{"compound": "rhombohedral ScInO3", "space_group": "R-3", "system": "In_Sc^{0}, vs. pure elements, 40 atoms/cell", "method": "LDA", "remark": "doubtful: it includes the strain energy of another functional's geometry", "ΔE_f [eV]": 5.28}
{"compound": "tetragonal PtNiSi2", "space_group": "P4mm", "system": "Ni_Pt^{0}, vs. pure elements, 32 atoms/cell", "method": "PBE", "remark": "doubtful: it includes the strain energy of another functional's geometry", "ΔE_f [eV]": -0.02}